Computed values

An ultrathin sheet of ordered Si0.25Ge0.75C was studied in PET-MAD-S 1.6 (machine-learned potential) (remark: doubtful: the cell and its end members may not have kept one structure), where its enthalpy of mixing from the two-dimensional end members SiC and GeC of the same structure type equals 3.529 meV/atom.